When Ta2S (space group P4/nmm) is calculated with r²SCAN+rVV10, the elastic constant (C11) is 300 GPa, the elastic constant (C12) is 158 GPa, the elastic constant (C13) is 36.3 GPa, the elastic constant (C33) is 94.5 GPa, the elastic constant (C44) is 52.7 GPa and the elastic constant (C66) is 134 GPa.
When Ca2PoF2 (space group I4/mmm) is calculated with r2SCAN, the volume is 20.3 Å³ per atom.